Computed values

Calculations on a ferroelectric Pca2_1 Hf0.5Zr0.5O2(001) film sandwiched between Ti-terminated TiN(111) electrodes under short-circuit conditions (8 cation planes thick, ordered alloy, rock-salt TiN strained to fit the film, abrupt single-domain model, polarization counted from cubic fluorite, with 1/2 N added for each outermost cation at its top interface, polarized away from the top interface, at the interface that the polarization points away from) with r²SCAN+rVV10 (remark: not checked against measurements; the film became distorted at an interface) yield a distance from the film's outermost cations to the electrode's first plane of 2.78 Å, a buckling of the electrode's first plane of 0.15 Å, a Bader charge of the nearer half of the electrode of 10.05 e/nm², a mean Bader charge of the film's outermost N of -1.78 e, a mean Bader charge of the film's outermost O of -1.38 e and a greatest height of the film's N beyond its outermost cations of 1.48 Å.

Calculations on a shorted capacitor of monoclinic (P21/c) HfO2 (001) between Ti-ended TiN(111) electrodes (8 cation planes thick, clamped to the polar phase's lattice, twofold axis a along the polar phase's long axis, rock-salt TiN strained to fit the film, abrupt single-domain model, at the narrower of its two interfaces) with r²SCAN+rVV10 (remark: not checked against measurements) yield a distance from the film's outermost cations to the electrode's first plane of 2.63 Å, a buckling of the electrode's first plane of 0.31 Å, a Bader charge of the nearer half of the electrode of 5.35 e/nm², a mean Bader charge of the film's outermost O of -1.38 e and a greatest height of the film's O beyond its outermost cations of 1.31 Å.

With r²SCAN+rVV10, we obtain for a wurtzite Al0.67Sc0.33N(0001) capacitor with short-circuited Al(111) electrodes (16 cation planes thick, ordered alloy with zigzag chains of the rarer cation, fcc Al strained to fit the film, abrupt single-domain model, at the interface that the polarization points away from) (remark: not checked against measurements; an electrode reconstructed) a distance from the film's outermost cations to the electrode's first plane of 2.58 Å, a buckling of the electrode's first plane of 0.88 Å, a Bader charge of the nearer half of the electrode of 5.67 e/nm², a mean Bader charge of the film's outermost N of -2.29 e and a greatest height of the film's N beyond its outermost cations of 0.57 Å.

With r²SCAN+rVV10, we obtain for ferroelectric orthorhombic (Pca2_1) Hf0.5Zr0.5O2(001) sandwiched between short-circuited Mo(001) electrodes (8 cation planes thick, ordered alloy, bcc Mo strained to fit the film, abrupt single-domain model, polarization counted from cubic fluorite, at the interface that the polarization points toward) (remark: not checked against measurements; the electrode is strained by up to 5.6%) a distance from the film's outermost cations to the electrode's first plane of 2.37 Å, a buckling of the electrode's first plane of 0.24 Å, a Bader charge of the nearer half of the electrode of 0.16 e/nm², a mean Bader charge of the film's outermost O of -1.29 e and a greatest height of the film's O beyond its outermost cations of 0.65 Å.

Calculations on a shorted capacitor of tetragonal (P4mm) BaTiO3 (001) between Pt(001) electrodes (13 cation planes thick, ending in TiO2, fcc Pt strained to fit the film, abrupt single-domain model, at the interface that the polarization points away from) with r²SCAN+rVV10 (remark: not checked against measurements) yield a distance from the film's outermost cations to the electrode's first plane of 2.12 Å, a buckling of the electrode's first plane of 0.00 Å, a Bader charge of the nearer half of the electrode of 0.29 e/nm², a mean Bader charge of the film's outermost O of -1.14 e and a greatest height of the film's O beyond its outermost cations of 0.01 Å.

With r²SCAN+rVV10, we obtain for a tetragonal P4mm PbTiO3(001) slab between two Ir-terminated IrAl(001) contacts held at the same potential (16 cation planes thick, ending in TiO2 below and PbO above, CsCl-type IrAl strained to fit the film, abrupt single-domain model, polarized away from the top interface, at the interface that the polarization points away from) (remark: not checked against measurements; the electrode is strained by up to 8.3%) a distance from the film's outermost cations to the electrode's first plane of 2.57 Å, a buckling of the electrode's first plane of 0.21 Å, a Bader charge of the nearer half of the electrode of 1.22 e/nm², a mean Bader charge of the film's outermost O of -1.09 e and a greatest height of the film's O beyond its outermost cations of 0.49 Å.

With r²SCAN+rVV10, we obtain for an orthorhombic (Pca2_1) Hf0.5Zr0.5O2(111) ferroelectric capacitor with Ru(0001) electrodes at zero bias (6 cation planes thick, ordered alloy, hcp Ru strained to fit the film, abrupt single-domain model, polarization counted from cubic fluorite, with 1/2 F added for each outermost cation at its top interface, polarized toward the top interface, at the interface that the polarization points toward) (remark: not checked against measurements; the film reconstructed here) a distance from the film's outermost cations to the electrode's first plane of 3.02 Å, a buckling of the electrode's first plane of 0.19 Å, a Bader charge of the nearer half of the electrode of 1.45 e/nm², a mean Bader charge of the film's outermost F of -0.78 e, a mean Bader charge of the film's outermost O of -1.25 e and a greatest height of the film's F beyond its outermost cations of 1.07 Å.

With r²SCAN+rVV10, we obtain for a shorted capacitor of wurtzite Al0.67Sc0.33N (0001) between Ti-ended TiN(111) electrodes (8 cation planes thick, ordered alloy with zigzag chains of the rarer cation, rock-salt TiN strained to fit the film, abrupt single-domain model, at the interface that the polarization points toward) (remark: not checked against measurements; the electrode is strained by up to 5.6%) a distance from the film's outermost cations to the electrode's first plane of 2.60 Å, a buckling of the electrode's first plane of 0.21 Å, a Bader charge of the nearer half of the electrode of -0.02 e/nm², a mean Bader charge of the film's outermost N of -2.23 e and a greatest height of the film's N beyond its outermost cations of -0.52 Å.